Computed values

HSE06 on r2SCAN+rVV10 geometries run on polar o-phase ZrO2 (Pca21, No. 29) with anion-site fractions of 3.12% N and 3.12% F, Zr32O60N2F2 cell, zero applied stress, homogeneous P reversal with polar → spacer and spacer → polar layer transformation finished: theoretical band gap Eg (at the transition state) = 4.9 eV
HSE06 on r2SCAN+rVV10 geometries run on 1L PbGeSSe (SnS-type, top Ge/Se, bottom Pb/S), optimized after seeding polar displacements (remark: not checked against measurements) finished: theoretical band gap Eg = 1.6 eV
HSE06 on r2SCAN+rVV10 geometries run on wurtzite AlN with 2.08% Hf on the cation sublattice and 2.08% C on the anion sublattice, σ = 0, single SQS configuration, Al47HfCN47 (remark: this method missed its lab check) finished: theoretical band gap Eg (counting any defect levels) = 5.1 eV
HSE06 on r2SCAN+rVV10 geometries run on Si,Ce-codoped polar orthorhombic ZrO2 (Pca2₁) with 3.12% Si and 3.12% Ce on the cation sites, unstressed, one Zr30SiCeO64 SQS, uniform polarization inversion, polar → tetragonal → reversed polar finished: theoretical band gap Eg (at the transition state) = 4.0 eV
r²SCAN run on antipolar Pbca phase of Hf0.5Zr0.5O2 with 6.25% Sn substitution on the cation sublattice, in-plane cell vectors of the polar phase's (111) plane scaled by -2% biaxial strain, own orientation of lowest energy, one special quasi-random Hf15Zr15Sn2O64 cell (remark: not checked against measurements) finished: theoretical band gap Eg (counting any defect levels) = 4.4 eV
GGA-PBEsol run on wurtzite-structure AlN containing 8.33 at.% beryllium and 8.33 at.% tin relative to total cations, σ = 0, single SQS configuration, Al40Be4Sn4N48 (remark: the same calculation in HSE06 missed its lab check) finished: theoretical band gap Eg (counting any defect levels) = 2.5 eV
HSE06 on r2SCAN+rVV10 geometries run on Zn,W-codoped polar orthorhombic Hf0.5Zr0.5O2 (Pca2₁) with 3.12% Zn and 3.12% W on the cation sites, unstressed, one Hf15Zr15ZnWO64 SQS, uniform polarization inversion, polar → tetragonal → reversed polar (remark: the tetragonal structure is no minimum here, so the path may pass by others) finished: theoretical band gap Eg (at the transition state) = 4.2 eV
HSE06 on r2SCAN+rVV10 geometries run on polar orthorhombic (Pca21) ZrO2 with Sr on 6.25% of the cation sites and W on 6.25% of the cation sites, stress-free, one quasi-random Zr28Sr2W2O64 cell, lowest unconstrained path found for polarization reversal in 32 formula units finished: theoretical band gap Eg (at the transition state) = 4.1 eV
HSE06 on r2SCAN+rVV10 geometries run on polar orthorhombic ZrO2 (space group 29) with cation-site Ga at 6.25% and compensating O vacancies on 1.56% of the O sublattice, (001) film with εxx = εyy = -2% in the film plane, one Zr30Ga2O63 SQS supercell, homogeneous reversal, former spacer layers carrying the polarization afterwards and former polar layers acting as spacers finished: theoretical band gap Eg (at the transition state) = 5.1 eV
r²SCAN run on P42/nmc tetragonal HfO2 containing 6.25% tin on the metal sites, in-plane cell vectors of the polar phase's (001) plane scaled by 0% biaxial strain, own orientation of lowest energy, one special quasi-random Hf30Sn2O64 cell (remark: not checked against measurements; the tetragonal cell is distorted, and is tetragonal only on average) finished: theoretical band gap Eg (counting any defect levels) = 4.8 eV
r2SCAN+rVV10 run on polar orthorhombic HfO2 (space group 29) with cation-site Tb at 18.8% and compensating O vacancies on 4.69% of the O sublattice, σ = 0, single SQS configuration, Hf26Tb6O61 (remark: not checked against measurements; the polar phase is strongly distorted; 4f levels left out) finished: theoretical band gap Eg (counting any defect levels) = 4.6 eV
r2SCAN+rVV10 run on tetragonal (P42/nmc) HfO2 with Tm on 6.25% of the cation sites and compensating vacancies on 1.56% of the O sites, stress-free, one quasi-random Hf30Tm2O63 cell (remark: not checked against measurements; 4f levels left out) finished: theoretical band gap Eg (counting any defect levels) = 4.9 eV